Formula & Space group & System & observed & Functional & Remark & WF [eV] \\
\hline
hcp Ru & P6_3/mmc & (10-11) slab, 4.1 Å thin film & Ru (hcp, P63/mmc): work function = 4.71 eV (298 K) & r²SCAN+D3(BJ)-ATM & - & 4.99 \\
Pt2Cu & - & (0001) thin film, roughly 13 Å in thickness, outermost Pt sites occupied by Au & - & GGA-PBEsol & doubtful & 5.08 \\
tetragonal Sr3Ti2O6 & I4/mmm & (101) slab, 7.6 Å thin film & - & r²SCAN & - & 2.00 \\
ScAuIn & - & (11-20) thin film, roughly 9 Å in thickness, outermost In sites occupied by Mg & - & HSE & - & 4.17 \\
rhombohedral PdTe & R3m & (11-20) slab, 22.1 Å thin film & - & r²SCAN & - & 4.91 \\
Cu3Au-type VIr3 & - & (311) slab, 6.9 Å thin film & - & HSE & - & 4.73 \\
orthorhombic SrMgAg & Pnma & (100) slab, 7.7 Å thin film & - & HSE & - & 3.22 \\
rhombohedral Ca4In3 & R-3 & (11-20) slab, 14.5 Å thin film & - & HSE & - & 2.92 \\